First-principles data

| Crystal | System | Theory | Remark | Result |
|---|---|---|---|---|
| TiO$_{2}$ glass | Pd replacing Ti, site-averaged, E$_{F}$ at VBM, referenced to fcc Pd and ω-Ti | r²SCAN | the same calculation in HSE06 failed its lab check; a learned potential made the glass | E$_{f}$ (q = -1) 10.85 eV; E$_{f}$ (q = -2) 12.38 eV; E$_{f}$ (q = -3) 15.01 eV; E$_{f}$ (q = -4) 17.89 eV |
| AlN glass | Co replacing Al, site-mean value, Fermi energy at the valence band edge, chemical potentials from face-centered cubic cobalt and face-centered cubic aluminum | r²SCAN | the same calculation in HSE06 failed its lab check in oxides; a learned potential made the glass | E$_{f}$ (q = 0) 4.25 eV; E$_{f}$ (q = -1) 5.27 eV; E$_{f}$ (q = -2) 8.12 eV |
| amorphous HfSiO4 | Cr on Hf's site, mean over sites, Fermi level at the valence band's top, against bcc Cr and hcp Hf | r²SCAN | the same calculation in HSE06 failed its lab check; a learned potential made the glass | E$_{f}$ (q = +2) 4.51 eV; E$_{f}$ (q = +1) 4.45 eV; E$_{f}$ (q = 0) 5.27 eV; E$_{f}$ (q = -1) 7.23 eV; E$_{f}$ (q = -2) 11.30 eV |
| In$_{2}$O$_{3}$ glass | N replacing O, mean across sites, Fermi energy at the valence band edge, with molecular N$_{2}$ and molecular O$_{2}$ as reference states | HSE | this method failed its lab check; a learned potential made the glass | E$_{f}$ (q = +1) 2.98 eV; E$_{f}$ (q = 0) 4.92 eV; E$_{f}$ (q = -1) 6.47 eV |
| Sc$_{2}$O$_{3}$ glass | Cu interstitial defect, Δμ_Cu = 0 (fcc Cu), ε$_{F}$ = ε$_{VBM}$, site-averaged | r²SCAN | the same calculation in HSE06 failed its lab check; a learned potential made the glass | E$_{f}$ (q = +3) -2.64 eV |
| HfO$_{2}$ glass | Fe replacing Hf, site-averaged, E$_{F}$ at the VBM, referenced to bcc Fe and hcp Hf | r²SCAN | the same calculation in HSE06 failed its lab check; a learned potential made the glass | E$_{f}$ (q = 0) 7.71 eV; E$_{f}$ (q = -1) 8.78 eV; E$_{f}$ (q = -2) 11.74 eV; E$_{f}$ (q = -3) 16.25 eV |
| SrTiO$_{3}$ glass | Al interstitial defect, Δμ_Al = 0 (fcc Al), ε$_{F}$ = ε$_{VBM}$, site-averaged | r²SCAN | the same calculation in HSE06 failed its lab check; a learned potential made the glass | E$_{f}$ (q = +3) -8.51 eV; E$_{f}$ (q = +2) -5.67 eV; E$_{f}$ (q = +1) -2.55 eV |
| NaH | Schottky pair, rock-salt | CCSD(T) embedded in RPA+ | The program warned of coarse_exchange_mesh and cutoff_below_recommended; not checked against measurements | formation energy with the defects far apart and fully ionised 2.04 eV |
| LaAlO$_{3}$ glass | Cl interstitial defect, averaged over sites, E$_{F}$ = E$_{VBM}$, relative to Cl$_{2}$ molecules | r²SCAN | the same calculation in HSE06 failed its lab check; a learned potential made the glass | E$_{f}$ (q = 0) 0.59 eV; E$_{f}$ (q = -1) 0.93 eV |
| Si$_{2}$N$_{2}$O glass | Ca interstitial defect, Δμ_Ca = 0 (fcc Ca), ε$_{F}$ = ε$_{VBM}$, site-averaged | r²SCAN | the same calculation in HSE06 failed its lab check in oxides; a learned potential made the glass | E$_{f}$ (q = 0) -0.66 eV |
| amorphous Si3N4 | Se on Si's site, mean over sites, Fermi level at the valence band's top, against trigonal Se and Si | r²SCAN | the same calculation in HSE06 failed its lab check in oxides; a learned potential made the glass | E$_{f}$ (q = +2) 5.82 eV |
| GeO$_{2}$ glass | C replacing O, site-mean value, E$_{F}$ = 0 eV relative to the VBM, reservoirs graphite and molecular O$_{2}$ | r²SCAN | the same calculation in HSE06 failed its lab check; a learned potential made the glass | E$_{f}$ (q = +2) 1.72 eV |
| amorphous Hf2Si2O5N2 | Ru on Hf's site, mean over sites, Fermi level at the valence band's top, against hcp Ru and hcp Hf | r²SCAN | the same calculation in HSE06 failed its lab check in oxides; a learned potential made the glass | E$_{f}$ (q = +1) 7.53 eV; E$_{f}$ (q = 0) 7.87 eV; E$_{f}$ (q = -1) 9.28 eV; E$_{f}$ (q = -2) 11.69 eV |